* GaAu (Pnma, #62), (001) face, film thickness 12.6 Å: DFT (r2SCAN) mean distance to the nearest neighbour 2.609 Å, distance between the film's outermost nuclei 11.56 Å, shortest distance between two atoms 2.572 Å
* ZnMg4O5 (R-3m, #166), Au-on-Zn substitution, 1 in every 4 substituted: optB88-vdW net spin moment of the cell 1 μB, largest spin moment on one atom 0.474 μB
* MoN, (11-20) film, with a thickness of about 7 Å: DFT (r2SCAN) work function 4.36 eV
* ScGaO3 (C2/m, #12), (100) face, film thickness 12.7 Å: DFT (PBE) mean distance to the nearest neighbour 1.904 Å, distance between the film's outermost nuclei 10.51 Å, shortest distance between two atoms 1.843 Å
* NiClBr (R3m, #160), sheet, 1-layer: LDA+U largest spin moment on one atom 1.661 μB
* GaInAs2 (P3m1, #156), (11-20) face, film thickness 4.1 Å: DFT (PBEsol) electron affinity 3.70 eV
* Cd2ZnTe3 (Imm2), (100) surface, 4.5 Å film: DFT (PBEsol) electron affinity 3.28 eV
* KLiZnS2 (I-4m2), (100) surface, 5.9 Å film: DFT (PBE) ionization energy 4.53 eV
* ThNiIn (P-62m), (10-10) surface, 18.8 Å film: DFT (PBEsol) work function 3.16 eV
* Al2TeSe (R3m), sheet, 4 layers: hybrid DFT (HSE06) (remark: doubtful: the run may have ended in a false, metastable or unconverged electronic or spin state) ionization energy 4.98 eV
* ZnCu6 (R-3m, #166), (11-20) face, film thickness 3.8 Å: WC (remark: doubtful: it includes the strain energy of another functional's geometry) surface energy 2.16 J/m2
* NiFeB2 (Pmn21, #31): revPBE density of states within about 0.4 eV of the Fermi level 0.495 states/eV per atom
* NiSi (Pmmn, #59), (010) face, film thickness 8.1 Å: DFT (PBEsol) surface energy 1.91 J/m2
* rock-salt CdO, (001) face, film thickness 16.3 Å: MACE-MPA-0 (machine-learned potential) surface energy 0.51 J/m2; vs experiment: CdO (Fm-3m): mean surface energy 0.5 J/m² (rough surface enthalpy from heat of dissolution of powder, heat of solution calorimetry)
* In2TeSe (R3m, #160), sheet, 1-layer: PBE+D3(BJ) energy of formation -0.29 eV/atom
* TiZrSe4 (P2/m, #10), neutral Zr-on-Ti antisite defect, vs. pure elements, 24 atoms/cell: PET-OMat-S (machine-learned potential) (remark: doubtful: it includes the strain energy of another functional's geometry) defect formation energy -0.52 eV
* tetragonal SrHfO3 (I4/mcm), (100) surface, 11.4 Å film: DFT (PBEsol) surface energy 1.32 J/m2
* InAs (Cmc21): DFT (PBE) lattice constant a 4.358 Å, lattice constant b 7.541 Å, lattice constant c 7.156 Å, density 5.359 g/cm³, mean distance to the nearest neighbour 2.670 Å, mean distance from As to its 4 nearest neighbours 2.673 Å; vs experiment: InAs (cubic -43m, F-43m): density 5672 kg/m³
* Sn3CdZn2O6 (Cm, #8): DFT (PBEsol) mean distance from Cd to its 4 nearest neighbours 2.265 Å, mean distance from Zn to its 4 nearest neighbours 2.097 Å
* GaAl4As5 (I-4): DFT (r2SCAN) (remark: doubtful: it includes the strain energy of another functional's geometry) energy of formation -0.60 eV/atom
* TiHf3S8 (P2/m, #10), neutral missing S atom (site 1 of 3), vs. pure elements, 24 atoms/cell: PET-OMat-S+D3(BJ) (machine-learned potential) defect formation energy 3.01 eV
* AlIn2AsSb2 (P3m1, #156), (0001) biaxial strain ε∥ = +2%, ordered-cell indexing: DFT (LDA) calculated gap between filled and empty levels 0.018 eV
* D022 Al3V (I4/mmm, #139): DFT (r2SCAN) density of states within about 0.2 eV of the Fermi level 0.214 states/eV per atom, mean Fermi velocity 2.029 10⁵ m/s
* AlCd2AgTe4 (Pmm2, #25), neutral native Al interstitial, vs. pure elements, 32 atoms/cell: DFT (r2SCAN) defect formation energy 1.91 eV